Calculated properties

HfZr3Pd2 (P4mm)
functional: DFT (PBEsol)
heat of formation: -0.50 eV atom⁻¹

monoclinic NiTi, +1.2% [100]/[010] shear strain
functional: DFT (PBEsol)
remark: doubtful: it relaxed to a cell whose proportions differ from the given one's by over 8%; without LO-TO splitting
top zone-centre optical mode: 254 cm-1

LiPtAl2 (Fm-3m, cubic)
functional: DFT-LDA
heat of formation: -0.87 eV atom⁻¹

YRh4P3 (P4/mmm, tetragonal)
functional: HSE06 hybrid DFT
average DOS within approximately ±0.2 eV of the Fermi level: 0.299 states/eV per atom